* β-Ga2O3 in C2/m, #12, C substitutional on O neighboring a native Ga interstitial, charge +1, on the Ga site with 4 O at 1.84 to 1.87 Å and the O site with 3 Ga at 1.84 to 1.94 Å, atom: C with 4 Ga at 1.82 to 1.94 Å, part of the defect: r2SCAN ΔSCF (remark: such values missed their lab check; less sure, as charge may have moved towards the hole) C 1s core-level shift with respect to the carbon interstitial in the +4 charge state -10.12 eV, C 1s XPS shift due to final-state effects (referenced to interstitial carbon in the +4 charge state) -1.16 eV
* dried a-SiO2 with strained, exposed Si atoms and 1.4 free OH groups per nm², C atom (in C2H4O; bonded to 3 H and C) of reacted MeCHO (inserted into a surface Si-O bond), adsorbate coverage of 0.69 per nm²: r2SCAN ΔSCF on r2SCAN+rVV10 geometries (remark: not checked against measurements; one small patch, and a learned potential made the glass; the surface is metastable, as it has a lower form; other products may be lower) core-level C 1s binding-energy shift (relative to C bonded to 3 H and C in gaseous MeCHO) -1.05 eV, initial-state part of the C 1s shift (relative to C bonded to 3 H and C in gaseous MeCHO) -0.13 eV, final-state (screening) part of the C 1s shift (relative to C bonded to 3 H and C in gaseous MeCHO) -0.92 eV
* pristine monoclinic HfO2(-111), C atom (bonded to 3 C and Ru; one of 2 alike) of intact adsorbed Ru(EtCp)2, adsorbate coverage of 0.76 per nm²: r2SCAN ΔSCF on r2SCAN+rVV10 geometries (remark: not checked against measurements) core-level C 1s binding-energy shift (relative to C bonded to 3 C and Ru in gaseous Ru(EtCp)2) 0.20 eV, initial-state part of the C 1s shift (relative to C bonded to 3 C and Ru in gaseous Ru(EtCp)2) 1.02 eV, final-state (screening) part of the C 1s shift (relative to C bonded to 3 C and Ru in gaseous Ru(EtCp)2) -0.82 eV
* nitrided SiO2 on the 4H-SiC{0001} faces, C atom (bonded to 4 Si at 1.72 to 1.85 Å; 7.1 Å from the defect's centre; 1.8 Å into the 4H-SiC from the interface at the Si face (0001) of 4H-SiC) at interstitial H (charge -1; 5.3 Å into the amorphous SiO2 from the interface at the Si face (0001) of 4H-SiC) in a stack: HSE06 ΔSCF (remark: atoms' shifts narrowly missed their lab check; one small model of the interface; atoms move off their sites) ΔE_B(C 1s) relative to the mean E_B inside the 4H-SiC without the defect -1.56 eV
* (100)-oriented Si0.5Ge0.5 in the 2×1 dimer reconstruction with one chemisorbed H at every dimer atom, C atom (in C4H12HfO4; bonded to 3 H and O; C-O 1.40 Å; one of 3 alike) of reacted Hf(OMe)4 (inserted into a surface Ge-Si bond), adsorbate coverage of 0.82 per nm²: PBEsol ΔSCF on r2SCAN+rVV10 geometries (remark: not checked against measurements; one random arrangement of the alloy; other products may be lower) C 1s XPS chemical shift from C bound to 3 H and one O in gas-phase hafnium(IV) methoxide -0.79 eV
* hydroxylated hexagonal La2O3(0001), with 10.0 OH per nm², C atom (in C2H5S; bonded to 2 H, C and S) of the adsorbed product of the step OH* + EtSH → SEt* + H2O, coverage 0.83 per nm²: PBEsol ΔSCF on r2SCAN+rVV10 geometries (remark: not checked against measurements; one of several forms of this termination; the surface is metastable, as it has a lower form; the product may have lower forms; a little less sure, as it converged slowly) core-level C 1s binding-energy shift (relative to C bonded to 2 H, C and S in gaseous EtSH) -2.29 eV
* bare monoclinic ZrO2(-111), C atom (in C2H6N; bonded to 3 H and N; 1.5 Å above the adsorbate-free surface's top heavy atom) of the adsorbed product of the step SiMe3(NMe2) → SiMe3* + NMe2*, coverage 0.75 per nm²: HSE06 ΔSCF on r2SCAN+rVV10 geometries (remark: not checked against measurements; the product may have lower forms) ΔE_B(C 1s) relative to C bound to one N and 3 H in gaseous (CH3)3SiN(CH3)2 -1.20 eV
* bare Cu(111), C atom (bonded to H and 2 N; C-N 1.33 to 1.35 Å) of intact adsorbed 1,2,4-triazole, coverage 1.14 per nm²: PBEsol ΔSCF on r2SCAN+rVV10 geometries (remark: not checked against measurements) core-level C 1s binding-energy shift (relative to C bonded to H and 2 N in gaseous triazole, 1.32 and 1.36 Å from its heavy neighbours, after adding the adsorbate-free surface's work function) -1.19 eV
* bare a-InGaZnO4 surface, C atom (in C2H5; bonded to 2 H and C, and to In of the surface) of reacted InEt3 (split into C4H10In (on O) and C2H5 (on In)), adsorbate coverage of 0.86 per nm²: PBEsol ΔSCF on r2SCAN+rVV10 geometries (remark: not checked against measurements; one small patch, and a learned potential made the glass; other products may be lower) core-level C 1s binding-energy shift (relative to C bonded to 2 H, C and In in gaseous InEt3) 0.52 eV
* clean Rh(111) surface, C atom (in CO; bonded to O, and to 3 Rh of the surface) of the adsorbed product of the step Ru(dmbd)(CO)3 → Ru(dmbd)(CO)2* + CO* (dmbd = 2,3-dimethylbutadiene), adsorbate coverage of 1.01 per nm²: r2SCAN ΔSCF on r2SCAN+rVV10 geometries (remark: not checked against measurements; the product may have lower forms) shift in carbon 1s binding energy, after adding the work function of the surface without adsorbates, from that of carbon bonded to oxygen and ruthenium in Ru(dmbd)(CO)3 vapor -2.61 eV, initial-state part of the C 1s shift (relative to C bonded to O and Ru in gaseous Ru(dmbd)(CO)3, after adding the adsorbate-free surface's work function) 0.27 eV, final-state (screening) part of the C 1s shift (relative to C bonded to O and Ru in gaseous Ru(dmbd)(CO)3, after adding the adsorbate-free surface's work function) -2.88 eV
* clean Ru(0001) surface, C atom (in C8H10O2Ru; bonded to 3 C and Ru; one of 2 alike) of the adsorbed product of the step Ru(dmbd)(CO)3 → Ru(dmbd)(CO)2* + CO* (dmbd = 2,3-dimethylbutadiene), adsorbate coverage of 0.99 per nm²: RPBE ΔSCF on r2SCAN+rVV10 geometries (remark: not checked against measurements; the product may have lower forms; a charge-transfer final state, so the main line may lie higher) core-level C 1s binding-energy shift (relative to C bonded to 3 C and Ru in gaseous Ru(dmbd)(CO)3, after adding the adsorbate-free surface's work function) -1.43 eV
* clean RuAl(110) slab, C atom (in C10H9Ru; bonded to H, 2 C and Ru; one of 6 alike) of reacted RuCp2 (split into C10H9Ru (on Al and Ru) and H (on Ru)), adsorbate coverage of 1.00 per nm²: RPBE ΔSCF on r2SCAN+rVV10 geometries (remark: not checked against measurements; other products may be lower) work-function-corrected C 1s BE shift (adsorbate-free surface Φ added) relative to C bonded to H, 2 C and Ru in gas-phase Ru(C5H5)2 -0.80 eV
* clean Mo(110) surface, C atom (in C11H13Hf; bonded to H, 2 C and Hf; one of 9 alike) of reacted HfCp2Me2 (split into C11H13Hf (on Mo) and CH3 (on Mo)), adsorbate coverage of 0.89 per nm²: RPBE ΔSCF on r2SCAN+rVV10 geometries (remark: not checked against measurements; other products may be lower) core-level C 1s binding-energy shift (relative to C bonded to H, 2 C and Hf in gaseous HfCp2Me2, after adding the adsorbate-free surface's work function) -0.81 eV
* Si(100)-(2×1) with two H atoms per dimer, one at each end, C atom (in C4H12NSi; bonded to 3 H and C; one of 2 alike) of the adsorbed product of the step Si-H* + SiH2(NEt2)2 → Si-SiH2(NEt2)* + HNEt2, adsorbate coverage of 0.85 per nm²: HSE06 ΔSCF on r2SCAN+rVV10 geometries (remark: not checked against measurements; the product may have lower forms) core-level C 1s binding-energy shift (relative to C bonded to 3 H and C in gaseous SiH2(NEt2)2) -0.77 eV
* amorphous Si3N4 surface with 4.3 NH2 and 4.3 NH groups per nm², C atom (in C5HF6O2, which has no bond to the surface; bonded to 3 F and C; one of 2 alike) of reacted hexafluoroacetylacetone (enol) (split into C5HF6O2 (with no bond to the surface) and H (on N)), adsorbate coverage of 0.86 per nm²: HSE06 ΔSCF on r2SCAN+rVV10 geometries (remark: not checked against measurements; one small patch, and a learned potential made the glass; the surface is metastable, as it has a lower form; other products may be lower) shift in C 1s binding energy from that of C bonded to 3 F and C in hexafluoroacetylacetone vapor (1.32, 1.34, 1.35 and 1.54 Å from its non-hydrogen neighbors) -2.68 eV
* bare (010) surface of NiSi (space group Pnma, b < a and b < c), C atom (in C8H13Pt; bonded to 3 H and Pt; C-Pt 2.07 Å) of reacted Pt(MeCp)Me3 (split into C8H13Pt (on Si) and CH3 (on Si)), adsorbate coverage of 0.89 per nm²: RPBE ΔSCF on r2SCAN+rVV10 geometries (remark: not checked against measurements; the thin slab distorts; the surface is metastable, as it has a lower form; other products may be lower) ΔE_B(C 1s) relative to C bound to 3 H and Pt in Pt(MeCp)Me3 vapor, vacuum-referenced by adding the adsorbate-free surface's work function -0.72 eV
* bare TiN(100), C atom (in C9H17HfN2; bonded to H, 2 C and Hf; one of 5 alike) of the adsorbed product of the step HfCp(NMe2)3 → Hf(C5H5)(NMe2)2* + NMe2*, coverage 0.86 per nm²: RPBE ΔSCF on r2SCAN+rVV10 geometries (remark: not checked against measurements; the program warned about the relaxation's electronic state; the product may have lower forms) core-level C 1s binding-energy shift (relative to C bonded to H, 2 C and Hf in gaseous HfCp(NMe2)3, after adding the adsorbate-free surface's work function) -1.86 eV
* bare W(110), C atom (bonded to H, N and C, and to 2 W of the surface) of intact adsorbed pyridine, coverage 0.88 per nm²: RPBE ΔSCF on r2SCAN+rVV10 geometries (remark: not checked against measurements) core-level C 1s binding-energy shift (relative to C bonded to H, N and C in gaseous pyridine, after adding the adsorbate-free surface's work function) -1.29 eV
* 4H-SiC in P63mc, #186, H interstitial neighboring the O interstitial, 4H polytype, charge -1, atom: C with 1 O at 1.41 Å and 3 Si at 1.85 to 1.86 Å, 1.4 Å from the defect: PBEsol ΔSCF on r2SCAN geometries (remark: such values missed their lab check) ΔE_B(C 1s) relative to the same site in the perfect lattice 0.61 eV, C 1s BE shift referenced to the mean over C sites in the pristine host 0.63 eV
* hydroxyl-terminated wurtzite ZnO(0001) with bridging OH at a surface density of 5.6 nm⁻², C atom (bonded to 3 H and C) of intact adsorbed EtOH, adsorbate coverage of 0.92 per nm²: HSE06 ΔSCF on r2SCAN+rVV10 geometries (remark: not checked against measurements; the slab has an unscreened polarization field; at best metastable, as a reacted form is lower; a bond of the surface opens) core-level C 1s binding-energy shift (relative to C bonded to 3 H and C in gaseous EtOH) -2.03 eV
* clean Ir(111) surface, C atom (bonded to H and 2 C, and to 2 Ir of the surface) of intact adsorbed RuCp2, adsorbate coverage of 0.98 per nm²: RPBE ΔSCF on r2SCAN+rVV10 geometries (remark: not checked against measurements; partly dissociated, with a bond stretched by over 18%; at best metastable, as a reacted form is lower) work-function-corrected C 1s BE shift (adsorbate-free surface Φ added) relative to C bonded to H, 2 C and Ru in gas-phase Ru(C5H5)2 -0.19 eV
* anatase TiO2(001) hydroxylated to 4.7 terminal OH groups/nm², C atom (in C6H6N; bonded to N and 2 C) of the adsorbed product of the step OH* + aniline → NHPh* + H2O, adsorbate coverage of 0.78 per nm²: r2SCAN ΔSCF on r2SCAN+rVV10 geometries (remark: not checked against measurements; the real surface's full reconstruction is left out; the product may have lower forms) C 1s core-electron binding energy shift (ΔCEBE) relative to C bonded to N and 2 C in an isolated aniline molecule -0.63 eV, initial-state part of the C 1s shift (relative to C bonded to N and 2 C in gaseous aniline) 0.78 eV, final-state (screening) part of the C 1s shift (relative to C bonded to N and 2 C in gaseous aniline) -1.41 eV
* amorphous Al2O3 surface at a coverage of 7.2 F atoms per nm², C atom (bonded to 3 H and N; one of 6 alike) of intact adsorbed SiH(NMe2)3, adsorbate coverage of 0.90 per nm²: HSE06 ΔSCF on r2SCAN+rVV10 geometries (remark: not checked against measurements; one small patch, and a learned potential made the glass; the surface is metastable, as it has a lower form) C 1s XPS chemical shift vs. gas-phase SiH[N(CH3)2]3 (C bonded to 3 H and N) 0.91 eV
* clean Co(0001) surface, C atom (bonded to H, O and 2 C) of intact adsorbed iPrOH, adsorbate coverage of 1.19 per nm²: r2SCAN ΔSCF on r2SCAN+rVV10 geometries (remark: not checked against measurements) core-level C 1s binding-energy shift (relative to C bonded to H, O and 2 C in gaseous iPrOH, after adding the adsorbate-free surface's work function) -0.87 eV, initial-state part of the C 1s shift (relative to C bonded to H, O and 2 C in gaseous iPrOH, after adding the adsorbate-free surface's work function) 1.49 eV, final-state (screening) part of the C 1s shift (relative to C bonded to H, O and 2 C in gaseous iPrOH, after adding the adsorbate-free surface's work function) -2.36 eV